When La₃As₂Te in #71 is calculated with SevenNet-0 (machine-learned potential) (remark: without LO-TO splitting), the ω_max(Γ) is 151 cm⁻¹.
We ran r²SCAN on Cu3In2ScO6 in C2/m (remark: without LO-TO splitting) and found that its ω_max(Γ) is 678 cm⁻¹.
We ran r²SCAN on MgCd₃S₄ in #215 (remark: without LO-TO splitting) and found that its ω_max(Γ) is 332 cm⁻¹.
We ran r2SCAN+rVV10 on Sn₂Se₃ in #166 (fixed Sn₂Te₃ cell) (remark: without LO-TO splitting) and found that its ω_max(Γ) is 180 cm⁻¹.
When Ba₄Cu in #221 is calculated with SevenNet-0 (machine-learned potential) (remark: without LO-TO splitting), the ω_max(Γ) is 107 cm⁻¹.
We ran MACE-MPA-0 (machine-learned potential) on BaNb₂O₆ in #123 (remark: without LO-TO splitting) and found that its ω_max(Γ) is 821 cm⁻¹.
We ran HSE on YZrIn in #194 (remark: without LO-TO splitting) and found that its ω_max(Γ) is 183 cm⁻¹.
When HfAuCl₆ in #2 is calculated with r2SCAN+D3(BJ) (remark: without LO-TO splitting), the ω_max(Γ) is 352 cm⁻¹.
We ran GGA-PBEsol on CuAlSnSe₄ in #82 (under biaxial strain of -1% in the (001) plane) (remark: without LO-TO splitting) and found that its ω_max(Γ) is 352 cm⁻¹.
We ran MACE-MPA-0 (machine-learned potential) on InAl₃N₂P₂ in #156 (remark: without LO-TO splitting) and found that its ω_max(Γ) is 647 cm⁻¹.
When Sr₂Sn in #225 is calculated with DFT-LDA (remark: without LO-TO splitting), the ω_max(Γ) is 115 cm⁻¹.
When HfZr₂TiO₈ in #6 (+3% (001) biaxial strain, out-of-plane dimension fixed) is calculated with GGA-PBEsol (remark: without LO-TO splitting), the ω_max(Γ) is 879 cm⁻¹.
When Pt₃Ag₂Cu in #164 (uniaxial strain ε = +1% along [112̄0]) is calculated with GGA-PBEsol (remark: without LO-TO splitting), the ω_max(Γ) is 242 cm⁻¹.
We ran GGA-PBEsol on MoIr₃ in #194 (+1.5% (0001) biaxial strain, out-of-plane dimension fixed) (remark: without LO-TO splitting) and found that its ω_max(Γ) is 213 cm⁻¹.
When Zn₅S₃Te₂ in #160 is calculated with r²SCAN (remark: without LO-TO splitting), the ω_max(Γ) is 330 cm⁻¹.
We ran GGA-PBEsol on rutile IrO₂ (uniaxial strain ε = +2% along [100]) (remark: without LO-TO splitting) and found that its ω_max(Γ) is 747 cm⁻¹. As measured, unstrained IrO2 (rutile, P42/mnm) has a highest zone-centre phonon of 752 cm⁻¹ (A1g, highest of Raman-active modes only, Raman scattering).